DFT results

With HSE06-D3(BJ)//r2SCAN+rVV10, we obtain for the etch step COF2(g) → COF (on 1 Mg and 1 O) + F (on 2 Mg) (COF2 breaking its C-F bond) on clean MgO(100) surface (supercell cross-section 1.41 nm²) (remark: not checked against measurements; the product is barely a minimum) a reaction energy from separated reactants to product of -0.73 eV.